orthorhombic MoV2O8 (Cmm2) (-2.25% uniaxial strain along [010]) was studied in LAK, where its calculated energy band gap equals 1.52 eV. monoclinic ordered Sr0.5Ba0.5O2 (C2/m) was studied in PET-MAD-S 1.6 (machine-learned potential), where its Voigt–Reuss–Hill shear modulus equals 43.55 GPa, its VRH Young's modulus equals 110.1 GPa, its Poisson's ratio (Voigt–Reuss–Hill average) equals 0.264, its polycrystalline longitudinal sound velocity equals 5.082 km/s, its transverse sound velocity v_t of the polycrystalline aggregate equals 2.877 km/s and its Debye temperature (elastic) equals 384.6 K. TaVMoRu (P4mm) (+1.5% biaxial strain in the (100) plane) was studied in DFT (LDA), where its cell volume per atom equals 14.8 Å^3/atom. rhombohedral NiCN2 (R-3m) (-4.5% biaxial strain in the (0001) plane) was studied in PBEsol0, where its calculated energy band gap equals 3.35 eV. Within DFT (r2SCAN), monoclinic ordered Hf0.5Zr0.5V5 (C2/m) (+0.8% biaxial strain in the (001) plane) is found to have an electronic density of states near the Fermi level (within about 0.4 eV) of 1.560 states/eV per atom, a ΔE vs. the undeformed cell of 0.653 meV/atom and an average in-plane normal stress (+ tensile, − compressive) of 1.157 GPa. tetragonal TiYPO (P4/nmm) (on the lattice of YRuPO) was studied in DFT (r2SCAN), where its electronic density of states near the Fermi level (within about 0.2 eV) equals 0.396 states/eV per atom. MgCd2HgS4 (P3m1) was studied in r2SCAN-L, where its hole eff. mass (directional harmonic avg.) equals 0.393 m_0. Within mBJ, monoclinic VMgO2 (C2/m) is found to have a magnetization M of 0.00 μB per atom. Within hybrid DFT (HSE06), monoclinic Zr2SnSe3Te3 (Cm) is found to have a calculated energy band gap of 0.00 eV. Within MGGAC, rhombohedral Zn2Hg2MgS5 (R3m) is found to have a hole eff. mass (directional harmonic avg.) of 0.522 m_0. orthorhombic PtCaGe (Imm2) was studied in SevenNet-0 (machine-learned potential), where its frequency of the lowest Γ-point optical mode (negative values denote imaginary frequencies) equals 57.12 cm⁻¹. Within hybrid DFT (HSE06), tetragonal AuCuBa2O4 (P4/mmm) (-2% biaxial strain in the (100) plane) is found to have an electronic density of states near the Fermi level (within about 0.2 eV) of 0.254 states/eV per atom, a degree of spin polarisation around E_F of -73.01 % and an average in-plane normal stress (+ tensile, − compressive) of -2.498 GPa.